Calculated properties

CH3C(CH)O adsorbed on Si-terminated MnP-type RhSi(011) (axes b < a < c) was studied in rev-vdW-DF2, where its net atoms-in-molecules (AIM) charge of the adsorbate equals -1.10 e, its work-function difference between the surface with and without the adsorbate, one adsorbate per 1.58 nm² equals -0.47 eV and its highest-frequency harmonic mode of the adsorbate equals 3060 cm⁻¹.
Within r2SCAN+rVV10, tBuCOOH adsorbed on bare RuO2(110) (coverage 0.85 per nm², intact) (remark: the slab's magnetism is unchecked; the slab's magnetism is probably much exaggerated; at best metastable, as a reacted form is lower in r2SCAN+rVV10) is found to have a net QTAIM charge of the adsorbate of 0.12 e, a ΔWF on adsorption of -0.50 eV and an absolute Hirshfeld spin moment of the adsorbate of 0.00 Bohr magnetons.